{"compound": "H2S/zb-ZnS(110) (one molecule per top-layer Zn, 1/3 dissociated into SH and H)", "system": "band of the torsion of SH bonded to Zn (mixed with the bend of SH bonded to three Zn; the higher in wavenumber of 2 such; one mode per cell), 1.2 nm² surface cell", "method": "r2SCAN+rVV10", "ν̃_harm [cm-1]": 468, "harmonic frequency with H replaced by D [cm-1]": 340}
{"compound": "gaseous VOF", "system": "name: fluorooxovanadium", "method": "ωB97X-D3(BJ)", "harmonic vibrational frequency of mode 1 of 3 (ascending order) [cm-1]": 129, "harmonic vibrational frequency of mode 2 of 3 (ascending order) [cm-1]": 637, "harmonic vibrational frequency of mode 3 of 3 (ascending order) [cm-1]": 1092}
{"compound": "SiO2(101) (α-cristobalite, 4.9 single silanols/nm²)", "system": "band of the Mo-O stretch of O bonded to Mo and Si (mixed with the Si-O stretch of O bonded to Mo and Si; one mode per cell) at the reacting site after the step O-MoCl4* + NH3 → O-MoCl3(NH2)* + HCl (earlier: MoCl5 binds at O-H and loses Cl as HCl), 1.6 nm² surface cell", "method": "rev-vdW-DF2", "remark": "such values missed their lab check in r2SCAN+rVV10; the product may have lower forms", "ν̃_harm [cm-1]": 937}
{"compound": "hydroxylated α-Al2O3(0001) (15.3 bridging OH/nm²)", "system": "loss peak (mostly the O-H stretch of OH bonded to two Al; the higher in wavenumber of 2 such) in the infrared difference spectrum (after less before, reacting groups only, field normal to the surface, 20 cm-1 line width) of the step O-H* + Hf(OMe)4 → O-Hf(OMe)3* + MeOH, 1.4 nm² surface cell", "method": "r2SCAN+rVV10", "remark": "such values missed their lab check in r2SCAN+rVV10; the product may have lower forms", "ν̃_harm [cm-1]": 3864}
{"compound": "Ge(111) with a chemisorbed hydrogen overlayer", "system": "band of the Ge-H stretch of GeH bonded to three Ge (one mode per cell) at the reacting site before the step GeH3(g) + H* → GeH4(g) (at a surface Ge atom), 1.2 nm² surface cell", "method": "r2SCAN+rVV10", "ν̃_harm [cm-1]": 2044, "Morse-corrected vibrational frequency [cm-1]": 1962, "harmonic frequency with H replaced by D [cm-1]": 1455}
{"compound": "β-Si3N4(0001) surface terminated with 6.0 NH2 and 6.0 NH per nm²", "system": "band of the less bonded N-H stretch of hydrogen-bonded NH2 bonded to Si (one mode per cell) at the reacting site after the step N-H* + Hf(NMe2)4 → N-Hf(NMe2)3* + HNMe2, 1.5 nm² surface cell", "method": "DFT (PBEsol)", "remark": "such values missed their lab check in r2SCAN+rVV10; the product may have lower forms", "ν̃_harm [cm-1]": 3455}
{"compound": "anatase titanium(IV) oxide", "system": "H(i)-H(i) associate, charge +2, C2h symmetry, local vibrational mode: the highest of 4, shared by the defect's H and H", "method": "r2SCAN meta-GGA", "ν_harm [cm-1]": 3574, "harmonic LVM frequency ω after D substitution of both H atoms in the defect [cm-1]": 2599, "¹⁸O-labelled mode wavenumber in the harmonic approximation (label replacing one ¹⁶O at 0.98 Å from the H of the defect) [cm-1]": 3562}
{"compound": "gaseous ZrHCl⁻", "system": "doublet, anion of: chlorohydridozirconium", "method": "ωB97X-D3(BJ)", "harmonic vibrational frequency of mode 1 of 3 (ascending order) [cm-1]": 168, "harmonic vibrational frequency of mode 2 of 3 (ascending order) [cm-1]": 324, "harmonic vibrational frequency of mode 3 of 3 (ascending order) [cm-1]": 1418}
{"compound": "Si(100)-(2×1) with the dangling bond of each dimer atom saturated by H", "system": "band of the scissor of CH2 bonded to C and Si (one mode per cell) at the reacting site after the step Si-H* + Si(nPr)(OMe)3 → Si-Si(nPr)(OMe)2* + MeOH, 1.2 nm² surface cell", "method": "r2SCAN+rVV10", "remark": "the product may have lower forms", "ν̃_harm [cm-1]": 1426}
{"compound": "beta-gallium sesquioxide", "space_group": "C2/m, monoclinic", "system": "N(O)-V(O) associate, charge -1, at a 4-fold site of O and a 3-fold site of O, C1 symmetry, local vibrational mode: the only one, mainly a stretch of Ga-N", "method": "HSE06 at r2SCAN's lattice", "remark": "its lab check passed, but had no case like this; may lie within the host's longitudinal optical band", "ν_harm [cm-1]": 848}
{"compound": "gaseous TeOF2⁻", "system": "doublet, anion of: difluorooxotellurium", "method": "ωB97X-D3(BJ)", "harmonic vibrational frequency of mode 1 of 6 (ascending order) [cm-1]": 122, "harmonic vibrational frequency of mode 2 of 6 (ascending order) [cm-1]": 165, "harmonic vibrational frequency of mode 3 of 6 (ascending order) [cm-1]": 279, "harmonic vibrational frequency of mode 4 of 6 (ascending order) [cm-1]": 415, "harmonic vibrational frequency of mode 5 of 6 (ascending order) [cm-1]": 438, "harmonic vibrational frequency of mode 6 of 6 (ascending order) [cm-1]": 861}
{"compound": "cubic diindium trioxide", "system": "Si(In)-H(i) associate, charge +2, C1 symmetry, local vibrational mode: the 4th highest of 7, mainly a stretch of O-Si", "method": "r2SCAN meta-GGA", "remark": "its lab check passed, but had no case like this", "ν_harm [cm-1]": 811, "harmonic LVM frequency ω with ³⁰Si instead of ²⁸Si as the defect Si atom [cm-1]": 802, "¹⁸O-labelled mode wavenumber in the harmonic approximation (label replacing one ¹⁶O at 1.67 Å from the Si of the defect) [cm-1]": 786}
{"compound": "gallium mononitride", "system": "N(i) defect, charge 0, Cs symmetry, local vibrational mode: the highest of 4, mainly a stretch of N-N", "method": "PBEsol at r2SCAN's lattice", "ν_harm [cm-1]": 1256}
{"compound": "gaseous CF2⁺", "system": "doublet, cation of: difluorocarbene", "method": "ωB97X-D3(BJ)", "harmonic vibrational frequency of mode 1 of 3 (ascending order) [cm-1]": 646, "harmonic vibrational frequency of mode 2 of 3 (ascending order) [cm-1]": 1381, "harmonic vibrational frequency of mode 3 of 3 (ascending order) [cm-1]": 1698}
{"compound": "amorphous HfO2 with 6.7 OH per nm²", "system": "band of the O-H stretch of OH bonded to Hf (one mode per cell), 1.2 nm² cell", "method": "r2SCAN+rVV10", "remark": "such values missed their lab check in r2SCAN+rVV10; one small patch, and a learned potential made the glass", "ν̃_harm [cm-1]": 3842, "Morse-corrected vibrational frequency [cm-1]": 3655, "harmonic frequency with H replaced by D [cm-1]": 2797}
{"compound": "gaseous ZrHCl2", "system": "name: dichlorohydridozirconium", "method": "ωB97X-D3(BJ)", "harmonic vibrational frequency of mode 1 of 6 (ascending order) [cm-1]": 89, "harmonic vibrational frequency of mode 2 of 6 (ascending order) [cm-1]": 98, "harmonic vibrational frequency of mode 3 of 6 (ascending order) [cm-1]": 387, "harmonic vibrational frequency of mode 4 of 6 (ascending order) [cm-1]": 390, "harmonic vibrational frequency of mode 5 of 6 (ascending order) [cm-1]": 540, "harmonic vibrational frequency of mode 6 of 6 (ascending order) [cm-1]": 1644}
{"compound": "AlN(10-10), with one NH2 on each top Al and one H on each top N", "system": "band of the symmetric N-H stretch of weakly hydrogen-bonded NH2 bonded to Al and Mo (one mode per cell) at the reacting site after the step N-H* + MoO2Cl2 → N-MoO2Cl* + HCl, 0.9 nm² cell", "method": "r2SCAN+rVV10", "remark": "the product may have lower forms", "ν̃_harm [cm-1]": 3375, "harmonic frequency with H replaced by D [cm-1]": 2444}
{"compound": "gaseous InFCl2⁺", "system": "doublet, cation of: dichlorofluoroindium", "method": "ωB97X-D3(BJ)", "harmonic vibrational frequency of mode 1 of 6 (ascending order) [cm-1]": 66, "harmonic vibrational frequency of mode 2 of 6 (ascending order) [cm-1]": 105, "harmonic vibrational frequency of mode 3 of 6 (ascending order) [cm-1]": 186, "harmonic vibrational frequency of mode 4 of 6 (ascending order) [cm-1]": 259, "harmonic vibrational frequency of mode 5 of 6 (ascending order) [cm-1]": 389, "harmonic vibrational frequency of mode 6 of 6 (ascending order) [cm-1]": 707}
{"compound": "CuAu-type In0.5Ga0.5As", "system": "Si(Ga)-H(i) associate, In and Ga in alternate (001) planes (the real alloy is mostly random), charge 0, Cs symmetry, local vibrational mode: the highest of 5, mainly a stretch of Si-H", "method": "PBEsol at r2SCAN's lattice", "harmonic wavenumber for a supercell of 64 lattice sites with single-k-point sampling [cm-1]": 1827}
{"compound": "gaseous Al(NH2)⁺", "system": "doublet, cation of: amidoaluminium", "method": "ωB97X-D3(BJ)", "harmonic vibrational frequency of mode 1 of 6 (ascending order) [cm-1]": 351, "harmonic vibrational frequency of mode 2 of 6 (ascending order) [cm-1]": 636, "harmonic vibrational frequency of mode 3 of 6 (ascending order) [cm-1]": 901, "harmonic vibrational frequency of mode 4 of 6 (ascending order) [cm-1]": 1534, "harmonic vibrational frequency of mode 5 of 6 (ascending order) [cm-1]": 3561, "harmonic vibrational frequency of mode 6 of 6 (ascending order) [cm-1]": 3648}
{"compound": "gaseous AlF(OH)", "system": "name: fluoro(hydroxo)aluminium", "method": "ωB97X-D3(BJ)", "harmonic vibrational frequency of mode 1 of 6 (ascending order) [cm-1]": 234, "harmonic vibrational frequency of mode 2 of 6 (ascending order) [cm-1]": 329, "harmonic vibrational frequency of mode 3 of 6 (ascending order) [cm-1]": 602, "harmonic vibrational frequency of mode 4 of 6 (ascending order) [cm-1]": 756, "harmonic vibrational frequency of mode 5 of 6 (ascending order) [cm-1]": 904, "harmonic vibrational frequency of mode 6 of 6 (ascending order) [cm-1]": 3957}
{"compound": "4H-SiC(0001) with one Si–H bond at every outermost Si atom", "system": "band of the symmetric Si-C stretch of CH3 bonded to Si (one mode per cell) at the reacting site after the step Si-H* + SiMe3(NMe2) → Si-SiMe3* + HNMe2, 1.0 nm² surface cell", "method": "r2SCAN+rVV10", "remark": "the product may have lower forms", "ν̃_harm [cm-1]": 642, "harmonic frequency with H replaced by D [cm-1]": 582}
{"compound": "hydroxylated monoclinic ZrO2(-111) slab carrying 4.5 bridging OH groups per square nanometer", "system": "band of the O-H stretch of OH bonded to two Zr (5 modes per cell) at the reacting site before the step O-H* + HfCl4 → O-HfCl3* + HCl, 1.3 nm² surface cell", "method": "rev-vdW-DF2", "remark": "such values missed their lab check in r2SCAN+rVV10", "intensity-weighted band center in the harmonic approximation [cm-1]": 3639}
{"compound": "hydroxylated wurtzite ZnO(10-10) slab bearing 3.0 terminal OH groups, 3.0 bridging OH groups and 3.0 H2O molecules per square nanometer", "system": "band of the scissor of OH2 bonded to Zn (4 modes per cell), 1.3 nm² surface cell", "method": "r2SCAN+rVV10", "remark": "such values missed their lab check in r2SCAN+rVV10", "intensity-weighted band center in the harmonic approximation [cm-1]": 1689, "harmonic frequency with H replaced by D [cm-1]": 1227}
{"compound": "gaseous ZrOF⁺", "system": "singlet, cation of: fluorooxozirconium", "method": "ωB97X-D3(BJ)", "harmonic vibrational frequency of mode 1 of 3 (ascending order) [cm-1]": 251, "harmonic vibrational frequency of mode 2 of 3 (ascending order) [cm-1]": 729, "harmonic vibrational frequency of mode 3 of 3 (ascending order) [cm-1]": 1082}
{"compound": "fluorinated rutile SnO2(110), with 4.7 terminal F and 4.7 bridging F per nm²", "system": "band of the skeletal bend at Sn bonded to two F and four O (mixed with the symmetric Sn-F stretch of F bonded to two Sn; 2 modes per cell), 1.3 nm² surface cell", "method": "r2SCAN+rVV10", "remark": "such values missed their lab check in r2SCAN+rVV10", "intensity-weighted band center in the harmonic approximation [cm-1]": 458}